Calculated properties

[HSE06 on r2SCAN geometries] amorphous In-Zn oxide (In:Zn = 5:1), In atom (bonded to 5 O and 1 H; to 6 O without the defect; 2.05 Å from the defect) at an O vacancy holding two H (charge 0; as two H on metals; the missing O was bonded to 3 In; nearest metals In at 2.0 Å, In at 2.1 Å, In at 2.2 Å, In at 3.3 Å and Zn at 3.3 Å) (remark: such values missed their lab check, which had only other elements; a learned potential made the glass): C_Q (e²qQ/h) of ¹¹⁵In = -180 MHz
[PBEsol + Kubo-Greenwood] Ni₂Al₃ [P3̄m1, No. 164], O atoms dispersed at random in the lattice interstices, 12.0 per 100 lattice sites, begun near sites of Ni, with those atoms pushed between the sites instead, atoms at rest, averaged over directions (remark: not checked against measurements; not fully relaxed): residual (zero-temperature) resistivity = 150 μΩ·cm, concentration-normalised residual resistivity of the defects = 12 μΩ cm per % of sites
[r2SCAN+rVV10] α-cristobalite SiO2(101) with 4.9 single silanols per nm², reaction O-H* + B(OiPr)3 → O-B(OiPr)2* + iPrOH (first ligand exchange), 1.63 nm² cell: length of the new boron–oxygen bond in the reaction product = 1.36 Å
[optB88-vdW//rev-vdW-DF2] HCOOH* dissociation to HCO* + OH* on Ir(211) with 1.6 acac/nm² preadsorbed, 1.82 nm² cell, acac: acetylacetonate (remark: not checked against measurements; the layer rearranges into a lower form than its reference; the layer has a lower arrangement that the search missed; the search may have missed a lower arrangement of the layer): reaction energy E_rxn, non-interacting separate adsorbates = -0.85 eV
[BEEF-vdW on rev-vdW-DF2 geometries] uncoated hexagonal La₂O₃ (0001), ordered monolayer of the sulfonic acid C4H10O3S (R-SO3H → RSO3* + H*, R = butyl, H* on a surface anion), surface density 2.99 molecules per nm², 2 in each cell (remark: this kind of calculation missed its lab check; such changes were mostly too negative; includes a rearrangement of the surface): surface-dipole contribution to the work function change on coating (vacuum-level step, no band bending) = -1.26 eV
[DFT (r2SCAN)] cobalt monoaluminide [Pm3̄m, No. 221], strained along the (100) plane normal, no lateral cell relaxation (remark: run without spin, though a magnetic state lies lower at the highest stress; past the first instability in r2SCAN): σ_true (tension, ε = 66%) = 40.9 GPa, σ_true (tension, ε = 69%) = 40.2 GPa
[hybrid DFT (HSE06)] Si2N2O [Cmc21], Al on Si's site next to B on Si's site, charge +1, spin 3/2, about C1 symmetry, nucleus: B with 1 O at 1.43 Å and 3 N at 1.54 to 1.66 Å, part of the defect, 1.59 Å from the atom with the most spin: atomic spin population (Voronoi partitioning) = -0.023 electrons, site-projected net spin of s character (PAW sphere) = -0.008 electrons, PAW-sphere p spin population of the atom = -0.026 electrons
[ωB97M-V/SMD//B3LYP-D4] third transition state in the aqueous cleavage of the Si-O bond of SiF3-OGa(OH)2(H2O) (a cluster model of a silicate of Ga) by HF, 3 further explicit waters, etchant at 1 mol/L, associative path; at this point: Si-O forms: bond order (Wiberg) of the Si–O linkage to the departing fragment = 0.56, partial charge on the central Si from IAO population analysis = 2.06 e, IAO atomic charge on the departing O atom = -0.83 e, Wiberg index of the developing Si···O bond = 0.05
[r2SCAN+rVV10] single Re atom on freestanding 1H-WSe₂ monolayer with two adjacent Se vacancies in the top Se layer, as adsorbed, incident from above: Bader partial charge of rhenium = -0.03 e, Hirshfeld spin moment of Re = 2.17 Bohr magnetons, spin moment of the whole cell (N↑ − N↓) = 3 Bohr magnetons, shortest Re–W interatomic distance = 2.50 Å, shortest Re–Se interatomic distance = 2.89 Å
[hybrid DFT (HSE06)] aluminium nitride, nearest-neighbor Sc_Al–Ti_Al pair, charge 0, spin 1/2, about Cs symmetry, nucleus: Sc with 4 N at 2.03 to 2.09 Å, part of the defect, 3.12 Å from the atom with the most spin (remark: transition-metal guests' couplings missed their lab check): smallest-magnitude principal value of the ⁴⁵Sc hyperfine tensor = -0.84 MHz, scandium-45 principal hyperfine parameter of second-largest magnitude = -6.99 MHz, principal ⁴⁵Sc hyperfine coupling constant (largest in magnitude) = -9.47 MHz, core-polarisation contribution to A_iso(⁴⁵Sc) = -4.24 MHz
[one-shot HSE06 on r2SCAN+rVV10 orbitals and geometries] freestanding (001)-oriented film of TiO₂ in the α-PbO₂ structure (Pbcn, 6 cation layers thick), Miller indices referred to a 4.5 × 5.5 × 4.9 Å cell, 2×1 surface cell, 3 H₂O adsorbed per 50 Å² cell on each surface (remark: not checked against measurements; sensitive to the arrangement of H; one-shot gaps come out too wide in this compound; the k-mesh can miss a band edge): electron affinity E_vac − EC (avg. of both sides) = 2.68 eV, theoretical energy gap (counting any surface states) = 4.59 eV
[HSE06 (relaxed in HSE06) + transition-state theory with r2SCAN prefactors] interstitial Cl in amorphous In-Ga-Zn oxide (In:Ga:Zn = 3:2:1), mean over sites (remark: a learned potential made the glass; not checked against measurements; a lower hop is often missed; one hop doesn't show how mobile it is): log10 of the lowest-barrier hop rate per second, charge -1, Cl moving to another site, at 100 °C = -5.1, log10 of the lowest-barrier hop rate per second, charge -1, Cl moving to another site, at 250 °C = 0.0, log10 of the lowest-barrier hop rate per second, charge -1, Cl moving to another site, at 400 °C = 2.8